Calculated properties

one H sitting in an O vacancy of amorphous Ga-Zn oxide having Ga:Zn = 1:5, mean over sites, Fermi level at the conduction band minimum, against ½O2 and ½H2; DD-PBE0 (remark: a learned potential made the glass; not checked against measurements); ΔE_f (charge +1): 3.67 eV
amorphous In-Ga-Zn-O (In:Ga:Zn = 3:1:2), Zn atom (bonded to 5 O; to 4 O without the defect; 2.40 Å from the defect) at interstitial H (charge +1; as a hydroxyl; nearest metals Zn at 2.4 Å, In at 2.5 Å, In at 2.7 Å, Ga at 3.0 Å and In at 3.0 Å); r²SCAN (remark: not checked against measurements; a learned potential made the glass; without the cell's charged background, about 0.2 eV higher per unit of positive charge; with the core hole its sign may differ); initial-state chemical shift of the Zn 1s binding energy from its mean in the defect-free film: -0.20 eV; initial-state Zn 1s core-level binding energy shift relative to the same atom in the defect-free structure: 0.13 eV